Simulation summary

Crystal & Space group & Case & Theory & Result \\
\hline
MgHgSeTe & R3m & - & PET-OMAD-S (machine-learned potential) & minimum optical phonon frequency ω$_{min}$ at the Γ point (imaginary modes negative) 20.65 cm-1 \\
InGaAlP3 & Cm & at 1 GPa & PBE & minimum optical phonon frequency ω$_{min}$ at the Γ point (imaginary modes negative) 79.27 cm-1; average high-frequency dielectric constant 9.822; directionally averaged long-wavelength refractive index 3.134 \\
intermetallic PdAuSn$_{8}$ & C222 & - & PBE & minimum optical phonon frequency ω$_{min}$ at the Γ point (imaginary modes negative) 35.01 cm-1 \\
InGa2AlS6 & R3 & - & MACE-MPA-0 (machine-learned potential) & minimum optical phonon frequency ω$_{min}$ at the Γ point (imaginary modes negative) 59.53 cm-1 \\
cesium gold oxide CsAu$_{3}$O$_{2}$ & P$\bar{3}$m1 & - & PBEsol & minimum optical phonon frequency ω$_{min}$ at the Γ point (imaginary modes negative) 29.49 cm-1; average high-frequency dielectric constant 5.119; directionally averaged long-wavelength refractive index 2.263 \\
ordered Mg$_{0.5}$Cd$_{0.5}$Te & P3m1 & - & PET-OMat-S (machine-learned potential) & minimum optical phonon frequency ω$_{min}$ at the Γ point (imaginary modes negative) 33.97 cm-1 \\
SrMg2N2 & P4mm & - & SevenNet-l3i5 (machine-learned potential) & minimum optical phonon frequency ω$_{min}$ at the Γ point (imaginary modes negative) 45.29 cm-1 \\
ordered CdS$_{0.5}$Te$_{0.5}$ & P3m1 & (0001) in-plane biaxial strain of +1.5% & PBEsol & minimum optical phonon frequency ω$_{min}$ at the Γ point (imaginary modes negative) 31.04 cm-1 \\
Al4PSb3 & Pmm2 & - & MACE-MPA-0+D3(BJ) (machine-learned potential) & minimum optical phonon frequency ω$_{min}$ at the Γ point (imaginary modes negative) 62.32 cm-1 \\
hcp cobalt & - & (0001) in-plane biaxial strain of +1.2% & PBEsol & minimum optical phonon frequency ω$_{min}$ at the Γ point (imaginary modes negative) 160.0 cm-1 \\
LaYO$_{3}$ (lanthanum yttrium oxide) & P3m1 & uniaxial strain ε = +1.5% along [0001] & PET-OMAD-S+D3(BJ) (machine-learned potential) & minimum optical phonon frequency ω$_{min}$ at the Γ point (imaginary modes negative) 137.3 cm-1 \\
Ga2AlSb3 & P3m1 & - & r2SCAN & minimum optical phonon frequency ω$_{min}$ at the Γ point (imaginary modes negative) 31.34 cm-1 \\
calcium titanium vanadium oxide Ca$_{2}$TiVO$_{6}$ & P4/mmm & - & SevenNet-l3i5 (machine-learned potential) & minimum optical phonon frequency ω$_{min}$ at the Γ point (imaginary modes negative) -107.7 cm-1 \\
Hf2GeSiO8 & Cmm2 & - & PBEsol & minimum optical phonon frequency ω$_{min}$ at the Γ point (imaginary modes negative) 77.06 cm-1; average high-frequency dielectric constant 4.541; directionally averaged long-wavelength refractive index 2.131 \\
defect chalcopyrite Al$_{2}$HgSe$_{4}$ & - & (110) in-plane biaxial strain of +3% & PBEsol & minimum optical phonon frequency ω$_{min}$ at the Γ point (imaginary modes negative) 46.70 cm-1 \\
intermetallic LaAuAl$_{3}$ & I4mm & under 3 GPa pressure & PBEsol & minimum optical phonon frequency ω$_{min}$ at the Γ point (imaginary modes negative) 86.40 cm-1 \\
TiSi & Cmmm & +3% biaxial strain in the (001) plane, other dimensions held & PET-OMAD-S (machine-learned potential) & minimum optical phonon frequency ω$_{min}$ at the Γ point (imaginary modes negative) 167.0 cm-1 \\
ordered Hg$_{0.2}$Zn$_{0.8}$S & R3m & - & Stillinger-Weber (force field) & minimum optical phonon frequency ω$_{min}$ at the Γ point (imaginary modes negative) 38.02 cm-1 \\
NbCoPb & F-43m & +1.5% biaxial strain in the (110) plane & PBE & minimum optical phonon frequency ω$_{min}$ at the Γ point (imaginary modes negative) 159.7 cm-1 \\
Li$_{5}$N$_{2}$ScTe & P4/mmm & - & PET-OMat-S (machine-learned potential) & minimum optical phonon frequency ω$_{min}$ at the Γ point (imaginary modes negative) 107.5 cm-1 \\
ordered Sn$_{0.25}$Ge$_{0.5625}$Si$_{0.1875}$ & P3m1 & - & PBEsol & minimum optical phonon frequency ω$_{min}$ at the Γ point (imaginary modes negative) 27.14 cm-1 \\
SrCaO2 & P-6m2, No. 187 & keeping the BaCaO2 lattice & PBEsol & minimum optical phonon frequency ω$_{min}$ at the Γ point (imaginary modes negative) 108.7 cm-1; average high-frequency dielectric constant 3.975 \\
ordered Ta$_{0.5}$Nb$_{0.5}$C & P$\bar{6}$m2 & biaxially strained by -2.4% in the (0001) plane, cell otherwise fixed & LDA & minimum optical phonon frequency ω$_{min}$ at the Γ point (imaginary modes negative) 143.6 cm-1 \\
PtS$_{2}$ (platinum(IV) sulfide) & P$\bar{3}$m1 & (0001) in-plane biaxial strain of +1% & LDA & minimum optical phonon frequency ω$_{min}$ at the Γ point (imaginary modes negative) 290.5 cm-1 \\
tungsten molybdenum oxide W$_{2}$MoO$_{9}$ & Cmmm & - & SevenNet-l3i5 (machine-learned potential) & minimum optical phonon frequency ω$_{min}$ at the Γ point (imaginary modes negative) -248.5 cm-1 \\
NbWMo2 & Fm-3m & - & PBE & minimum optical phonon frequency ω$_{min}$ at the Γ point (imaginary modes negative) 180.7 cm-1 \\
intermetallic IrIn & Pm$\bar{3}$m & (001) in-plane biaxial strain of +2% & PBE & minimum optical phonon frequency ω$_{min}$ at the Γ point (imaginary modes negative) 142.6 cm-1 \\
fluorite-type PtGa2 & Fm-3m & - & PBE & minimum optical phonon frequency ω$_{min}$ at the Γ point (imaginary modes negative) 155.4 cm-1 \\
barium palladium sulfide BaPdS$_{2}$ & Imma & - & SevenNet-0 (machine-learned potential) & minimum optical phonon frequency ω$_{min}$ at the Γ point (imaginary modes negative) 56.31 cm-1 \\
cadmium zinc telluride CdZn$_{2}$Te$_{3}$ & Imm2 & - & MACE-MPA-0 (machine-learned potential) & minimum optical phonon frequency ω$_{min}$ at the Γ point (imaginary modes negative) 41.72 cm-1 \\
CNNb$_{2}$ & Pmm2 & (100) in-plane biaxial strain of +1% & PBE & minimum optical phonon frequency ω$_{min}$ at the Γ point (imaginary modes negative) 176.9 cm-1 \\
MgAl2ZrO6 & Imm2 & - & PBEsol & minimum optical phonon frequency ω$_{min}$ at the Γ point (imaginary modes negative) -108.8 cm-1 \\